First-principles data

At the r2SCAN+rVV10 level, a vanadium-for-Mo substitution in 2H-molybdenum diselenide shows a Bader charge on V for defect charge state q = 0 of 1.33 e and a Bader charge on V for defect charge state q = -1 of 1.31 e.
At the HSE06 on r2SCAN+rVV10 geometries level, perovskite-type CaTiO3 in which neodymium replaces 3 of the calcium atoms and aluminum replaces 3 of the titanium atoms in 8 formula units (one SQS supercell relaxed to zero stress, P1 symmetry) (remark: not checked against measurements; 4f levels left out) shows a calculated Eg of 3.7 eV.